compound  symmetry  system  theory  result
In3MgBa  I-4m2, tetragonal  -  r2SCAN  mean absorption cross section per unit volume of a small sphere in water at wavelengths from 700 to 1350 nm 5.2 μm² per μm³; mean absorption cross section per unit volume of a small sphere in water at wavelengths from 400 to 700 nm 13.5 μm² per μm³
AgAuTe2  P-3m1  -  r2SCAN+rVV10  mean absorption cross section per unit volume of a small sphere in water at wavelengths from 700 to 1350 nm 5.5 μm² per μm³; mean absorption cross section per unit volume of a small sphere in water at wavelengths from 400 to 700 nm 26.5 μm² per μm³
BeRu2Zr  Fm-3m, cubic  wavelength: 633, thickness: 10  r2SCAN  mean absorption cross section per unit volume of a small sphere in water at wavelengths from 700 to 1350 nm 3.6 μm² per μm³; mean imaginary relative permittivity ε″ due to interband transitions in the 800–2500 nm range 62.4
AgTeSe  P-3m1, trigonal  wavelength: 633, thickness: 10  PBEsol  mean absorption cross section per unit volume of a small sphere in water at wavelengths from 700 to 1350 nm 2.0 μm² per μm³; mean imaginary relative permittivity ε″ due to interband transitions in the 800–2500 nm range 76.3
SnPdNb6  Pm-3, cubic  wavelength: 633, thickness: 10  r2SCAN  mean absorption cross section per unit volume of a small sphere in water at wavelengths from 700 to 1350 nm 2.8 μm² per μm³; mean imaginary relative permittivity ε″ due to interband transitions in the 800–2500 nm range 61.6